First-principles data

OsY2 (#139)
functional: r2SCAN+rVV10
magnetic moment: 0.00 μB/atom

Mn2Fe4Ga2H (P4/mmm), (112) surface
functional: RPBE
remark: on (112), next to Mn
dissociative adsorption barrier of gas-phase CO2 (RPBE): 0.362 eV

Li2Nb3O10Sr2 (#139), (100) slab
functional: r2SCAN+rVV10
WF: 2.41 eV

La3AuSi3 (C2/m)
functional: r2SCAN
crystal density: 6.64 g/cc
signed distance to the hull of all other phases (positive above): -14 meV atom⁻¹
cohesive energy: 5.05 eV per atom
DOS(EF): 0.50 per eV per atom

Ca2CrTaO6 (P21/c), neutral O vacancy, O-rich
functional: r2SCAN+U
defect formation energy: 6.36 eV

AsPd4Si (#62), (001) slab
functional: r2SCAN
Ead of H using r²SCAN: -0.20 eV
Ead of S using r²SCAN: -0.97 eV
difference in adsorption energies (H minus S) at the r²SCAN level: 0.77 eV

In5La3O12 (#230)
functional: HSE06
calculated smallest valence-to-conduction band separation at the same k-point: 3.71 eV
crystal density: 6.61 g/cc
signed distance to the hull of all other phases (positive above): 27 meV atom⁻¹

AsInSi (#44), interstitial hydrogen atom
functional: the study of a defect (r2SCAN+rVV10, against HSE06's band edges)
defect formation energy at mid-gap under the most favorable growth conditions: 1.59 eV

Co2MnY2 (#71)
functional: r2SCAN
highest magnetic moment on any atom: 3.65 μ_B
magnetisation μ0M: 0.00 T
Fermi-level spin polarization magnitude: 0.00 %
energy change from FM to the most stable non-FM ordering: -23 meV per magnetic atom

ThGeTe (I4/mmm)
functional: r2SCAN
Wulff-shape surface energy Σγ_hkl A_hkl/ΣA_hkl: 0.49 J/m^2
proportion of the equilibrium particle surface occupied by the dominant facet type: 62 %
flatness of the equilibrium crystal shape: 3.194
equilibrium crystal shape (ECS) elongation: 1
degree of sphericity of the equilibrium crystal habit: 0.73
energy of formation of a 5 nm nanocrystal: -0.997 eV per atom

Hf2MgO5 (#63)
functional: HSE06 with spin-orbit coupling where it matters, at 300 K
m*_DOS,e (HSE06): 0.49 m_0

N11OTa8 (#6), nonmagnetic calculation
functional: r2SCAN
average volume per atom: 10.0 Å3/atom

CrO48P16Sn3Zn4 (#1)
functional: HSE06
calculated band-gap energy: 4.00 eV

Cu2Te3Y (#12), (20-1) slab
functional: the study of adsorption in HSE06 (starting from r2SCAN's structures)
CO adsorption energy (HSE06): -0.43 eV

O48Pm15SbSe8 (#1)
functional: r2SCAN
crystal density: 6.55 g/cc
signed distance to the hull of all other phases (positive above): 85 meV atom⁻¹

PrLuSe3 (Cmcm), start: r²SCAN
functional: G0W0@r2SCAN
remark: 4f levels left out
G0W0-corrected r2SCAN minimum direct band gap: 2.05 eV
lowest direct bandgap relative to the fundamental bandgap (one-shot GW from r2SCAN): 0.48 eV

AuGa (#62)
functional: PBEsol
shear modulus: 27 GPa
E-modulus: 74 GPa

ordered AlSb0.125As0.875 (#216)
functional: r2SCAN+rVV10
shear modulus: 43 GPa
E-modulus: 107 GPa

Ba2InSe5Tm (#36)
functional: r2SCAN+rVV10
ΔHf: -1.93 eV per atom

TiMo2Si6 (C222)
functional: r2SCAN
crystal density: 5.58 g/cc
signed distance to the hull of all other phases (positive above): 26 meV atom⁻¹
cohesive energy: 5.35 eV per atom
DOS(EF): 0.33 per eV per atom

CaLiSb (#62)
functional: HSE06 with spin-orbit coupling
calculated band-gap energy: 1.01 eV

SSc2 (#129), (001) slab
functional: r2SCAN+rVV10
WF: 3.62 eV

AgAlHg2S4 (#121)
functional: HSE06
calculated smallest valence-to-conduction band separation at the same k-point: 1.58 eV
calculated E_gap with SO coupling: 1.56 eV
crystal density: 5.84 g/cc
signed distance to the hull of all other phases (positive above): 5 meV atom⁻¹

Pt2Sn3 (#194), (10-10) slab, slab: large
functional: RPBE
DFT (RPBE) adsorption energy for O*: 1.31 eV
*CO adsorption energy ΔE from RPBE: -0.59 eV
ΔE_O* − ΔE_CO* from RPBE: 1.894 eV

CuIn8(PF6)7F6 (P1)
functional: r2SCAN
bulk modulus K: 11 GPa

AlTiN2 (R-3m), dilute Zn solute
functional: r2SCAN
E_sol(Zn): 0.40 eV
enthalpy of solution of Zn at saturation: 0.40 eV
relaxation volume of the Zn solute: 0.8 Å3

langasite-type strontium tantalum gallium silicate, neutral vacant oxygen site
functional: r2SCAN
ΔM_tot per vacancy: 0.00 μ_B

GeInNi2 (#57)
functional: r2SCAN
average volume per atom: 15.1 Å3/atom

ScZrN2 (P4/mmm)
functional: r2SCAN
line resistivity at 8 nm linewidth and 300 K (square cross-section, r2SCAN): 19.8 μΩ cm

Ge16MgO48Sr15 (#107), nonmagnetic calculation
functional: r2SCANh
calculated band-gap energy: 2.02 eV

Ba3O6Se (#12)
functional: r2SCAN
ΔHf: -2.23 eV per atom

trirutile O6Ta2V
functional: r2SCAN+U+rVV10
shear modulus: 91 GPa
E-modulus: 240 GPa